Calculations on the reaction MoH2(Cp)* → MoH(Cp)* + H* on Mo(321) with rev-vdW-DF2 (remark: the barrier may be far too high, as the path may not begin at the reactant's lowest pose) yield a Mo–H distance in the transition state, breaking bond of 2.48 Å, a modulus of the imaginary harmonic frequency of the transition structure on a rigid slab of 371 cm^-1, a net QTAIM charge on the adsorbate in the transition state of -0.78 e and a zero-point energy contribution to the forward activation barrier of 0.06 eV.